DFT results

| Formula | Symmetry | System | Functional | Result |
|---|---|---|---|---|
| SrHI (strontium hydride iodide) | P4/nmm | gap: HSE06, wavelength: 532, thickness: 500 | an independent-particle absorption spectrum (r2SCAN, shifted to HSE06's gap) | calculated offset of the absorption edge above Eg 0.78 eV; variation of the optical absorption onset with polarisation 0.10 eV; absorption coefficient at 532 nm 0.00 per μm; theoretical maximum solar cell efficiency for a film 500 nm thick 0.0 %; refractive index at 532 nm 2.04; birefringence (λ = 532 nm) 0.011 |
| Na₂NiTe₂ | Cmc2₁ | gap: own, wavelength: 2000, thickness: 500 | r²SCAN | calculated offset of the absorption edge above Eg 0.43 eV; calculated Kane parameter Ep for the transition across the lowest direct bandgap 0.10 eV; variation of the optical absorption onset with polarisation 0.07 eV; absorption coefficient at 2000 nm 0.00 per μm; theoretical maximum solar cell efficiency for a film 500 nm thick 13.4 % |
| Rb₂H(OH) | Cm | gap: HSE06, wavelength: 589, thickness: 500 | an independent-particle absorption spectrum (r2SCAN+rVV10, shifted to HSE06's gap) | calculated offset of the absorption edge above Eg 0.02 eV; refractive index at 589 nm 1.65; birefringence (λ = 589 nm) 0.038 |
| Mg₆Al₆Ge₄S₁₉ | Pm | gap: HSE06, wavelength: 589, thickness: 500 | an independent-particle absorption spectrum (r2SCAN+rVV10, shifted to HSE06's gap) | calculated offset of the absorption edge above Eg 0.24 eV; refractive index at 589 nm 2.47; birefringence (λ = 589 nm) 0.073 |
| HfGeAs₂Te₆ | Cm | gap: G0W0, wavelength: 1064, thickness: 500 | an independent-particle absorption spectrum (r2SCAN+rVV10, shifted to G0W0's gap) | calculated offset of the absorption edge above Eg 0.04 eV; absorption coefficient at 1064 nm 6.24 per μm; refractive index at 1064 nm 4.62; birefringence (λ = 1064 nm) 1.276 |
| BaS₂ (barium disulfide) | I4/mcm | gap: HSE06, wavelength: 589, thickness: 500 | an independent-particle absorption spectrum (r2SCAN, shifted to HSE06's gap) | calculated offset of the absorption edge above Eg 0.51 eV; refractive index at 589 nm 2.32; birefringence (λ = 589 nm) 0.195 |
| YHfO₂N | R3m | gap: HSE06, wavelength: 589, thickness: 500 | an independent-particle absorption spectrum (r2SCAN+rVV10, shifted to HSE06's gap) | calculated offset of the absorption edge above Eg 0.53 eV; variation of the optical absorption onset with polarisation 0.08 eV; absorption coefficient at 589 nm 0.00 per μm; theoretical maximum solar cell efficiency for a film 500 nm thick 0.1 %; refractive index at 589 nm 2.22; birefringence (λ = 589 nm) 0.130 |
| Ra₂ZrSe₄ | I4/mmm | gap: HSE06, wavelength: 589, thickness: 500 | an independent-particle absorption spectrum (r2SCAN+rVV10, shifted to HSE06's gap) | calculated offset of the absorption edge above Eg 0.16 eV; refractive index at 589 nm 3.32; birefringence (λ = 589 nm) 0.149 |
| BaSn₂Te₂S | Imm2 | gap: HSE06, wavelength: 589, thickness: 500 | an independent-particle absorption spectrum (r2SCAN, shifted to HSE06's gap) | calculated offset of the absorption edge above Eg 0.04 eV; refractive index at 589 nm 4.06; birefringence (λ = 589 nm) 0.293 |
| K3Si3B2O10Cl | P1 | gap: HSE06, wavelength: 589, thickness: 500 | an independent-particle absorption spectrum (r2SCAN, shifted to HSE06's gap) | calculated offset of the absorption edge above Eg 0.10 eV; refractive index at 589 nm 1.59; birefringence (λ = 589 nm) 0.014 |
| Na₁₂Ti₂SiS₁₂ | P4̄2₁c | gap: HSE06, wavelength: 589, thickness: 500 | an independent-particle absorption spectrum (r2SCAN, shifted to HSE06's gap) | calculated offset of the absorption edge above Eg 0.00 eV; refractive index at 589 nm 2.13; birefringence (λ = 589 nm) 0.052 |
| ZnSnS₂ | Pnma | gap: HSE06, wavelength: 589, thickness: 500 | an independent-particle absorption spectrum (r2SCAN, shifted to HSE06's gap) | calculated offset of the absorption edge above Eg 0.57 eV; refractive index at 589 nm 3.05; birefringence (λ = 589 nm) 0.058 |
| Cs₂CdGe₄ | Imm2 | gap: HSE06, wavelength: 1550, thickness: 500 | an independent-particle absorption spectrum (r2SCAN+rVV10, shifted to HSE06's gap) | calculated offset of the absorption edge above Eg 0.51 eV; variation of the optical absorption onset with polarisation 0.12 eV |
| ScAlCO | R-3m | gap: HSE06, wavelength: 589, thickness: 500 | an independent-particle absorption spectrum (r2SCAN, shifted to HSE06's gap) | calculated offset of the absorption edge above Eg 1.75 eV; variation of the optical absorption onset with polarisation 0.04 eV; absorption coefficient at 589 nm 0.00 per μm; theoretical maximum solar cell efficiency for a film 500 nm thick 2.9 % |
| MgGe₂As₂S₂ | P3̄m1 | gap: HSE06, wavelength: 589, thickness: 500 | an independent-particle absorption spectrum (r2SCAN+rVV10, shifted to HSE06's gap) | calculated offset of the absorption edge above Eg 0.18 eV; refractive index at 589 nm 3.33; birefringence (λ = 589 nm) 0.351 |
| Tl₂SrCl₄ | I4/mmm | gap: HSE06, wavelength: 589, thickness: 500 | an independent-particle absorption spectrum (r2SCAN+rVV10, shifted to HSE06's gap) | calculated offset of the absorption edge above Eg 0.45 eV; variation of the optical absorption onset with polarisation 0.34 eV; absorption coefficient at 589 nm 0.00 per μm; theoretical maximum solar cell efficiency for a film 500 nm thick 0.0 %; refractive index at 589 nm 2.06; birefringence (λ = 589 nm) 0.024 |
| Ca₂TaN₃ | C2/m | gap: HSE06, wavelength: 589, thickness: 500 | an independent-particle absorption spectrum (r2SCAN, shifted to HSE06's gap) | calculated offset of the absorption edge above Eg 0.64 eV; variation of the optical absorption onset with polarisation 0.27 eV; absorption coefficient at 589 nm 0.00 per μm; theoretical maximum solar cell efficiency for a film 500 nm thick 9.5 %; refractive index at 589 nm 3.06; birefringence (λ = 589 nm) 0.126 |
| Ba3MoO6 | Fm-3m | gap: HSE06, wavelength: 589, thickness: 500 | an independent-particle absorption spectrum (r2SCAN, shifted to HSE06's gap) | calculated offset of the absorption edge above Eg 0.28 eV; refractive index at 589 nm 2.19; birefringence (λ = 589 nm) 0.000 |
| MgInCl₃ | Pnma | gap: G0W0, wavelength: 230, thickness: 500 | an independent-particle absorption spectrum (r2SCAN+rVV10, shifted to G0W0's gap) | calculated offset of the absorption edge above Eg 0.00 eV; refractive index at 230 nm 2.44; birefringence (λ = 230 nm) 0.619 |
| Hg8Sb3O4F15 | P-1 | gap: G0W0, wavelength: 589, thickness: 500 | an independent-particle absorption spectrum (r2SCAN, shifted to G0W0's gap) | calculated offset of the absorption edge above Eg 0.11 eV; refractive index at 589 nm 1.86; birefringence (λ = 589 nm) 0.278 |
| RbSbS₂ | C2/c | gap: own, wavelength: 589, thickness: 500 | r²SCAN | calculated offset of the absorption edge above Eg 0.22 eV; calculated Kane parameter Ep for the transition across the lowest direct bandgap 0.00 eV; variation of the optical absorption onset with polarisation 0.48 eV; absorption coefficient at 589 nm 0.29 per μm; theoretical maximum solar cell efficiency for a film 500 nm thick 16.4 %; refractive index at 589 nm 2.68 |
| Ba₂Mg₃GeSb₂ | P6₃/mmc | gap: HSE06, wavelength: 589, thickness: 50 | an independent-particle absorption spectrum (r2SCAN, shifted to HSE06's gap) | calculated offset of the absorption edge above Eg 0.42 eV; refractive index at 589 nm 3.29; birefringence (λ = 589 nm) 0.361 |
| K₂Pd₃Te₄ | R3̄m | gap: HSE06, wavelength: 589, thickness: 500 | an independent-particle absorption spectrum (r2SCAN+rVV10, shifted to HSE06's gap) | calculated offset of the absorption edge above Eg 0.68 eV; variation of the optical absorption onset with polarisation 0.62 eV; absorption coefficient at 589 nm 28.12 per μm; theoretical maximum solar cell efficiency for a film 500 nm thick 17.4 %; refractive index at 589 nm 3.37; birefringence (λ = 589 nm) 1.212 |
| AlSnO₃ | P3̄1m | - | an independent-particle absorption spectrum (r2SCAN+rVV10, shifted to G0W0's gap) | calculated offset of the absorption edge above Eg 0.02 eV |